DFT results

Compound; Symmetry; System; Method; Atomic volume [Å^3/atom]
Ga3AlPSb3; R3m, rhombohedral; (0001) biaxial strain, ε = +0.5%; r2SCAN; 27
SrNiRuGe2; I-4m2, tetragonal; (100) biaxial strain, ε = -1.6%; PBEsol; 18
Rb2SnClBr5; I4mm; -; SCAN+rVV10; 32
Nb5Zn; P4/mmm; -; MACE-MPA-0 (machine-learned potential); 18